formula	case	theory	remark	result
elementary step CH₃CCHCCH* + * → CH₂CCHCCH* + H* on Mo(321)	-	harmonic transition-state theory on r²SCAN+rVV10//rev-vdW-DF2	the same calculation in rev-vdW-DF2 missed its lab check on barriers	base-10 logarithm of the forward reaction rate constant in s⁻¹ at 200 °C 9.0; base-10 logarithm of the forward reaction rate constant in s⁻¹ at 300 °C 9.7; base-10 logarithm of the forward reaction rate constant in s⁻¹ at 400 °C 10.1; log10 of the reverse rate constant in s⁻¹ at 300 °C, per site at unit coverages 6.5
reaction Ru(acac)2(CO)2* → Ru(acac)(CO)2* + acac* on Ru(0001)	acac: acetylacetonate	harmonic transition-state theory on optB88-vdW//rev-vdW-DF2	the same calculation in rev-vdW-DF2 missed its lab check on barriers; DFT didn't follow the whole path	base-10 logarithm of the forward reaction rate constant in s⁻¹ at 200 °C 6.5; base-10 logarithm of the forward reaction rate constant in s⁻¹ at 300 °C 7.7; base-10 logarithm of the forward reaction rate constant in s⁻¹ at 400 °C 8.6; log10 of the reverse rate constant in s⁻¹ at 300 °C, per site at unit coverages -4.5; log10 of the reactive sticking probability at 300 °C 0.0